Calculations on Sr<sub>2</sub>Ca<sub>2</sub>Bi<sub>2</sub>Se (I4/mmm) (P = 1 GPa) with PBEsol yield a median optical transition energy of 2.529 eV.
Calculations on ilmenite-type CaSnO<sub>3</sub> with PBEsol yield a median optical transition energy of 8.513 eV.
Calculations on orthorhombic SiS<sub>2</sub> (-4.5% (010) biaxial strain) with TASK yield a median optical transition energy of 9.119 eV.
With SCAN, we obtain for Ba<sub>2</sub>Bi<sub>2</sub>O<sub>5</sub> (P2<sub>1</sub>/c) a median optical transition energy of 6.263 eV.
Calculations on Cs<sub>2</sub>AlH<sub>4</sub>F (P4/mmm) with HSE06+BSE yield a median optical transition energy of 6.846 eV.
With GAM, we obtain for Li<sub>2</sub>SrGeSe<sub>4</sub> (I-42m) (P = 0.5 GPa) a median optical transition energy of 5.461 eV.
With r2SCAN+rVV10, we obtain for SnGeO<sub>2</sub> (Pc) (+1% (010) biaxial strain) a median optical transition energy of 4.992 eV, an E<sub>strained</sub> − E<sub>unstrained</sub> of 0.410 meV/atom and a mean in-plane stress (negative in compression) of 0.623 GPa.
With PBEsol, we obtain for LaMoN<sub>3</sub> (Ama2) a median optical transition energy of 4.493 eV.